compound  symmetry  case  functional  remark  magnetic moment [μB/atom]  expt.
antiperovskite AlCGd$_3$  -  (001) plane strained biaxially by -3.6%, remaining dimensions unchanged  PBEsol+U  -  4.3  -
Mo$_2$Nb$_2$Se$_5$Te$_3$  P3m1  -  r²SCAN+rVV10  -  0.1  -
TiCo2Sn  Fm-3m  on the lattice of HfCo2Sn  DFT-r2SCAN  -  0.5  unstrained TiCo2Sn (Heusler, L2_1, Fm-3m): saturation moment per atom = 0.472 μB
MnCdSe2  R-3m  on the lattice of MnHgSe2  AM05  -  0.7  -
Cu$_3$Ti  I4/mmm  lattice fixed to that of TiAl$_3$  PBEsol+SOC  -  0.1  -
NiPd$_2$Ta  P4/mmm  -  DFT-PBEsol  -  0.1  -
rhombohedral LaFeO3  R-3c  -2% uniaxial strain along [0001]  HSE12  -  1.0  unstrained LaFeO3 (orthorhombic perovskite, Pnma): saturation moment per atom = 0.0088 μB (single crystal, in a saturating field, weak ferromagnetic moment of canted antiferromagnet)
Fe$_3$GaNi$_4$  P4/mmm  -  HISS  doubtful: it relaxed to a cell whose proportions differ from the given one's by over 8%  1.6  -